{"formula": "amorphous In-Ga-Zn oxide (In:Ga:Zn = 10:1:1)", "case": "Zn atom (bonded to 4 O; 3.44 Å from the defect) at interstitial H (charge -1; as a hydroxyl; nearest metals In at 2.5 Å, In at 2.6 Å, In at 2.8 Å, In at 2.8 Å and Zn at 3.4 Å)", "xc": "r²SCAN", "remark": "not checked against measurements; a learned potential made the glass; it may ionize in a larger cell; metals trap two of the electrons, and in HSE06 such forms are almost never as stable as charge +1; without the cell's charged background, about 0.2 eV higher per unit of positive charge; with the core hole its sign may differ", "initial-state Zn 1s core-level shift (CLS) from the mean Zn binding energy in the defect-free film [eV]": 0.31, "initial-state ΔBE(Zn 1s) vs. the same atom without the defect [eV]": 0.03}
{"formula": "Si", "case": "W interstitial, charge-neutral", "xc": "PBEsol (partly with r2SCAN force constants) + T-matrix and Boltzmann transport", "remark": "the same calculation in r2SCAN missed its lab check; rough, as it's largely extrapolated to long waves; from a small supercell, whose images affect the defect strongly", "κ_ph (T = 300 K, n_def = 1 × 10²¹ cm⁻³) [W m⁻¹ K⁻¹]": 12.4}
{"formula": "single W atom on free-standing graphene with a 3-atom vacancy cluster (trivacancy)", "case": "TS for passing through the sheet", "xc": "r2SCAN+rVV10", "out-of-plane distance from the centre plane of the sheet [Å]": 0.00, "atoms-in-molecules (AIM) charge on W [e]": 1.68, "Hirshfeld moment on W [Bohr magnetons]": 1.15, "net spin moment [Bohr magnetons]": 0, "minimum W–C distance [Å]": 2.02, "deformation energy, E_def, of the 2D sheet [eV]": 2.53}
{"formula": "amorphous In-Ga-Zn-O (In:Ga:Zn = 3:2:1)", "case": "In atom (bonded to 5 O; 3.16 Å from the defect) at interstitial H (charge +1; as a hydroxyl; nearest metals Ga at 2.4 Å, In at 2.6 Å, Zn at 2.6 Å, Ga at 2.8 Å and In at 3.1 Å)", "xc": "r²SCAN", "remark": "such values missed their lab check, which had only other elements; a learned potential made the glass", "¹¹⁵In NMR quadrupolar coupling parameter C_Q [MHz]": 118, "EFG tensor asymmetry": 0.72}